rev-vdW-DF2 predicts that CNH adsorbate on PtSi(011) with Si termination, indexed with axes b < a < c (remark: this method missed its lab check) has a formation energy (gas-phase references: CH4, NH3, H2) of 2.71 eV.
RPBE ΔSCF on r2SCAN+rVV10 geometries predicts that a surface Al atom (bonded to 6 Ni and Al, and to N of the adsorbate; 0.3 Å above the adsorbate-free surface's top heavy atom; one of 2 alike) beside intact adsorbed Sn(NMe2)4 on bare (110) face of NiAl (areal coverage of 1.08 per square nanometer) (remark: its lab check passed, but had no case like this; partly dissociated, with a bond stretched by over 18%) has an EB(Al 2p3/2) − EB(substrate Al 2p3/2) of 0.22 eV.
harmonic transition-state theory on RPBE//rev-vdW-DF2 predicts that CH3CH2CH2CH3* dissociation to CH3CH2CH2CH2* + H* at the (111) surface of nickel (remark: the reactant is unbound in this method, so this means little) has a log10 kf(200 °C) in s⁻¹ of 2.4, a log10 kf(300 °C) in s⁻¹ of 4.0 and a log10 kf(400 °C) in s⁻¹ of 5.2.
BEEF-vdW on rescaled rev-vdW-DF2 geometries gives magnesium incorporated at one Si lattice site 4.6 Å beneath the NiSi2(111) surface (Si-terminated) (remark: the same calculation in rev-vdW-DF2 missed its lab check on pure metals) a reaction energy ΔE for host + Mg(s) → Mg-substituted host + Si(s) of -0.32 eV.
r2SCAN meta-GGA gives an O atom (bonded to 2 Ga and 1 Zn; 3.44 Å from the defect) at an O vacancy holding one H (charge +1; as H on metal; the missing O was bonded to 2 Ga and 1 Zn; nearest metals Zn at 1.9 Å, Ga at 2.1 Å, Ga at 2.2 Å, Ga at 3.2 Å and Zn at 3.2 Å) in a-GaZnO (Ga:Zn = 1:1) (remark: such values missed their lab check; a learned potential made the glass) a ¹⁷O quadrupole coupling C_Q (eQV_zz/h) of 6.06 MHz and an electric-field-gradient (EFG) asymmetry η of 0.40.
r2SCAN meta-GGA gives B substituting for Si adjacent to C substituting for O in α-quartz O2Si in No. 154 (charge +1, C1 symmetry, local vibrational mode: the 4th highest of 4, shared by the defect's C and B, in a phonon gap) (remark: its lab check passed, but had no case like this) a ¹¹B→¹⁰B isotope shift of the harmonic frequency for the defect's B atom of 8.2 cm-1 and a harmonic vibrational frequency shift on substituting ¹³C for the defect's ¹²C of -15.0 cm-1.
HSE06 on r2SCAN geometries predicts that an O atom (bonded to 4 In at 2.11 to 2.30 Å) (the lower in coupling of 2 such) in amorphous In-Ga-Zn oxide (In:Ga:Zn = 10:1:1) (defect-free, quenched sample 3) (remark: such values missed their lab check; a learned potential made the glass) has a ¹⁷O quadrupole coupling C_Q (eQV_zz/h) of 1.23 MHz.
transition-state theory on rev-vdW-DF2//r2SCAN+rVV10 (no better than guessing on published processes) predicts that the initial uptake of bis(cyclopentadienyl)ruthenium after the inhibitor butylphosphonic acid (100 Pa; a layer with a one-molecule gap in each cell wherever it stays) on bare Ru(0001) versus amorphous SiO2 with 4.1 OH per nm² (precursor at 10 Pa) (remark: this method missed its lab check on sticking probabilities; first steps on ideal surfaces, not a film's selectivity; one patch of a glass that a learned potential made; the slab has a lower form; this approach missed its lab check on selectivity; uptake on Ru(0001) is rough) has a log10[uptake rate on Ru(0001) / uptake rate on SiO2] at 150 °C of -1.7 and a log10[uptake rate on Ru(0001) / uptake rate on SiO2] at 250 °C of -1.3.
optB88-vdW on rev-vdW-DF2 geometries gives an ordered monolayer of the sulfonic acid C10H5F17O3S (R-SO3H → RSO3* + ½ H2, R = 1H,1H,2H,2H-perfluorodecyl) on pristine W(110) (molecules packed at 2.83 per nm², 1 to a cell) (remark: this kind of calculation missed its lab check; such changes were mostly too negative; noisy by about 0.05 eV) a coating-induced work function change of -1.95 eV.
rev-vdW-DF2//r2SCAN+rVV10 gives a full inhibitor layer of p-toluidine (bound by toluidine → C7H8N* + ½ H2) on bare Ru(0001) surface (1.9 molecules per nm² in a 1.57 nm² surface cell) (remark: r2SCAN+rVV10 missed its lab check on layers' densities and losses) a mean per-molecule reaction energy (ΔE) of -2.46 eV and a reaction energy of re-inserting the least stable molecule into the layer of -2.36 eV.
a collision-limit estimate on PBE0-D3(BJ) with Lindemann falloff gives the gas-phase reaction cyclo[C(C(CH2)(CH3))CHCHC(CH3)CHCH] → cyclo[C(C(CH2)2)CHCHC(CH3)CHCH] + H (remark: not checked against measurements) a lg(k_upper / s⁻¹) at 300 °C, 100 Pa of N2 of -15.6.
PBE0-D3(BJ)//ωB97X-D3(BJ) gives the electron-attachment-induced cleavage of vapor-phase PH2Cl into neutral PHCl and the atomic hydrogen anion (remark: not checked against measurements) a reaction threshold energy from thermochemistry at 0 K of 2.54 eV.
harmonic transition-state theory on r2SCAN+rVV10//rev-vdW-DF2 predicts that the elementary step CH2CH* + * → C2H2* + H* on C54-TiSi2(111) with Si termination (remark: the same calculation in rev-vdW-DF2 missed its lab check on barriers) has a log10 kf(200 °C) in s⁻¹ of 6.4, a log10 kf(300 °C) in s⁻¹ of 7.5, a log10 kf(400 °C) in s⁻¹ of 8.3 and a log10 of the site-normalized backward rate constant in s⁻¹ at unit coverages, 300 °C of 7.2.
PBEsol on r2SCAN geometries predicts that Ga substituting for W in amorphous W2N (average over sites) (remark: not checked against measurements; a learned potential made the glass) has a substitution energy with bulk Ga and bulk W as reference states of -0.19 eV.
HSE06 hybrid DFT gives Si on Al's site in a stack of amorphous Al2O3 between TaN(001) electrodes with 4.8 more O per nm² (2.9 Å from the electrode's outer plane at interface 1, at a site bonded to 4 O, 8.0×10¹³ per cm²) (remark: one site in one model) a number of electrons transferred from the defect to the electrode (Bader) of 0.42 and a Q_Bader(Si) of 3.28 e.
r2SCAN meta-GGA gives As on Si's site next to C on Si's site in 4H-SiC in P63mc (4H polytype, charge +1, C1 symmetry, local vibrational mode: the highest of 6 found about its light atoms, mostly of atoms other than the defect's C, in a phonon gap) (remark: the defect has a further local mode, which wasn't calculated) a proportion of the vibrational mode's kinetic energy localised on the carbon neighbour with the greater share among the 2 at 1.67 Å from the defect's carbon of 0.15, a fractional contribution of a nearby carbon atom to the kinetic energy of the mode (greater of 2 such contributions) of 0.12, a proportion of the vibrational mode's kinetic energy localised on one carbon atom 1.69 Å from the defect's carbon of 0.10, a proportion of the vibrational mode's kinetic energy localised on one carbon atom 1.68 Å from the defect's carbon of 0.09, a mode KE fraction on a C neighbor at 1.67 Å from the defect C (lower value of 2 such neighbors) of 0.09 and a mode kinetic energy fraction on the smaller contributor of 2 nearby C atoms of 0.02.
HSE06 on r2SCAN geometries gives a Ga atom (bonded to 4 O; 3.67 Å from the defect) (the higher in coupling of 2 such) at an O vacancy holding one H (charge +1; as H on metal; the missing O was bonded to 2 In, 1 Ga and 1 Zn; nearest metals Ga at 2.0 Å, In at 2.0 Å, In at 2.5 Å, Zn at 2.8 Å and Zn at 3.5 Å) in amorphous InGaZnO4 with a low mass density of 4.75 g cm⁻³ (remark: such values missed their lab check; a learned potential made the glass) a C_Q(⁷¹Ga) of 22.1 MHz.
ωB97M-V//ωB97X-D3(BJ) predicts that gaseous Mo(NtBu)2(NH2)⁺ (cation of: amidobis(tert-butylimido)molybdenum) has a ground-state spin multiplicity (2S + 1) of 1.
a mean-field microkinetic model on r2SCAN+rVV10//rev-vdW-DF2 (worse than guessing on published processes) predicts that thermal ALD of CoSi2 on Si-terminated CoSi2(111) from Co(tmeda)Cl2, then SiH3N(CH3)2 (doses: 10 Pa for 2 s then 100 Pa for 10 s, with 5 s purges, tmeda: tetramethylethylenediamine) (remark: this model missed its lab check; growth from the precursor alone may be false; the precursor already loosens a ligand as it lands; the model has no sink for the precursor's carbon, so any that stays limits growth; some by-products' volatility is assumed; saturation is unsure, as dense layers rebuild the surface; no growth of CoSi2; that may be false, as this functional puts deposition too far uphill) has a net Co atom uptake per ALD cycle at 100 °C of 0.00 atoms/nm², a net Si atom uptake per ALD cycle at 100 °C of 0.00 atoms/nm², a net Co atom uptake per ALD cycle at 200 °C of 0.00 atoms/nm² and a net Si atom uptake per ALD cycle at 200 °C of 0.00 atoms/nm².
r2SCAN meta-GGA predicts that Ta substituting for Hf in monoclinic HfO2 (spin-polarized, total moment 0 μB at charge state +1 and 1 μB at charge state 0) (remark: such energies were too low in their lab check) has a vertical optical ionization energy, electron to the conduction band, initial charge state 0 of 1.53 eV.
rev-vdW-DF2//r2SCAN+rVV10 gives the etch step (*Ge)(*GeH)2GeH + HCl(g) → (*Ge)(*GeH)GeHCl + *GeH2 (HCl breaking the Ge-Ge chain bond) on hydrogen-terminated germanium (110) with one Ge-H bond per top-layer atom (1.36 nm² slab model) (remark: r2SCAN+rVV10 missed its lab check on barriers) an energy barrier from the adsorbed reactants to the transition state of 1.78 eV, an energy of the transition state with respect to the infinitely separated reactants of 1.63 eV, a reverse activation energy of 1.21 eV and an overall reaction barrier, taken as the greatest climb from any state to one after it of 1.78 eV.
transition-state theory with Eckart tunneling on r2SCAN-D4//ωB97X-D3(BJ) predicts that the gas-phase protolysis TiF4 + HCOOH → Ti(HCOO)F3 + HF (remark: the same calculation in ωB97M-V missed its lab check on rates) has a log10 of the high-pressure-limit rate constant (cm³ molecule⁻¹ s⁻¹) at 100 °C of -17.2, a log10 of the high-pressure-limit rate constant (cm³ molecule⁻¹ s⁻¹) at 200 °C of -16.4, a log10 of the high-pressure-limit rate constant (cm³ molecule⁻¹ s⁻¹) at 300 °C of -15.9 and a log10 of the high-pressure-limit rate constant (cm³ molecule⁻¹ s⁻¹) at 400 °C of -15.5.
r2SCAN meta-GGA predicts that off-center F on W's site in Si2W in No. 139 (remark: not checked against measurements) has a formation energy above that of the most favorable F site, at the W-rich extreme where the formation energy of a native defect falls to zero of 4.89 eV, a formation energy above that of the most favorable F site, at the Si-rich extreme where the formation energy of a native defect falls to zero of 0.00 eV and a formation energy above that of the most favorable F site, for chemical potentials at the middle of their allowed range of 0.75 eV.
rev-vdW-DF2 gives an adlayer of tmeda on Ni/Si-terminated NiSi(010) (axes b < a < c) (1.73 nm² cell, tmeda: tetramethylethylenediamine) a work function at a coverage of 0.6 per nm² of 3.48 eV, a q_Bader per adsorbate (average, 0.6 nm⁻²) of -0.05 e, a work function at a coverage of 1.2 per nm² of 2.69 eV, a q_Bader per adsorbate (average, 1.2 nm⁻²) of -0.08 e, a work function at a coverage of 1.7 per nm² of 2.80 eV and a q_Bader per adsorbate (average, 1.7 nm⁻²) of -0.05 e.
r2SCAN meta-GGA predicts that Ir in No. 225 ([111] tensile test at a constant confining pressure of 8 GPa, other stresses relaxed, stress and strain measured from the hydrostatically compressed state) has a σ_true at 1% tensile strain of 7.05 GPa, a σ_true at 2.5% tensile strain of 16.6 GPa, a σ_true at 5% tensile strain of 30.2 GPa and a σ_true at 7.5% tensile strain of 41.1 GPa.
rev-vdW-DF2 gives the band of the bend of NH bonded to two Si (mixed with the torsion of OH bonded to Si; bend of OH bonded to Si; the lower in wavenumber of 2 such; 9 modes per cell) on β-Si3N4(0001) with OH and NH coverages of 6.0 and 6.0 nm⁻² (A_cell = 1.5 nm²) (remark: such values missed their lab check in r2SCAN+rVV10) an intensity-weighted harmonic frequency ΣI_iω_i/ΣI_i of 818 cm-1.
PBEsol + Boltzmann transport with a constant mean free path gives HgNa2Pb in No. 63 (structure relaxed with r2SCAN, axes chosen so that a > b > c) (remark: the same calculation in r2SCAN missed its lab check; a component's sign depends on the scattering that is assumed; so anisotropic that a polycrystal's value can lie far from the mean) a weak-field ordinary Hall coefficient at 295 K with the magnetic field along the a axis of 6.60 ×10⁻¹⁰ m³/C, an initial slope dρ_H/dB of the ordinary Hall resistivity for B ∥ b at 295 K (negative if electron-like) of 49.3 ×10⁻¹⁰ m³/C, an ordinary weak-field Hall coefficient at 295 K with the field along the c axis (negative for electron-like carriers) of 34.6 ×10⁻¹⁰ m³/C and a direction-averaged ordinary low-field Hall coefficient RH at 295 K (negative for electrons) of 30.2 ×10⁻¹⁰ m³/C.
B2GP-PLYP-D3(BJ)//ωB97X-D3(BJ) gives the gas-phase dissociative electron attachment e⁻ + GeBrI → GeI + Br⁻ (remark: not checked against measurements) a reaction threshold energy from thermochemistry at 0 K of 0.13 eV.
ωB97M-V without VV10//ωB97X-D3(BJ) gives gaseous Fe(OAc)2 (name: bis(acetato)iron) (remark: not checked against measurements) a static isotropic electronic polarizability α_iso of 12.3 Å^3.
optB88-vdW//rev-vdW-DF2 gives SiH3Cl adsorbed at the Ni-terminated (100) face of δ-Ni2Si, with axes b < a < c (remark: the same calculation in rev-vdW-DF2 missed its lab check) a binding energy to the surface (negative if bound) of -1.70 eV and a formation energy (gas-phase references: SiH4, HCl, H2) of -2.49 eV.
rev-vdW-DF2 with HSE06 band edges predicts that C on S's site in 1T-HfS2 in P-3m1 (with the pure elements as reservoirs) (remark: not checked against measurements) has an E_form (EF at midgap) of 4.67 eV and an energetically most favorable charge state, Fermi level halfway between VBM and CBM of -2 e.
LAK on r2SCAN geometries gives an O atom (neighbours Zn at 1.97 Å (which has 4 O), Ga at 1.99 Å (3 O), In at 2.11 Å (6 O), In at 2.43 Å (6 O); 3.01 Å from the defect) at an O vacancy (charge +1; the missing O was bonded to 3 Ga; nearest metals Ga at 1.7 Å, Ga at 2.7 Å, Ga at 3.2 Å, Zn at 3.3 Å and Zn at 3.4 Å) in amorphous In-Ga-Zn oxide (In:Ga:Zn = 1:2:1) (remark: a learned potential made the glass; this form is never the stable one in HSE06) a Ns↑ − Ns↓ in the atom's PAW sphere of 0.010 electrons and an atomic p spin population (PAW sphere) of 0.048 electrons.